[r2SCAN meta-GGA] NaCu3O2 in Ibam: bulk modulus K = 87 GPa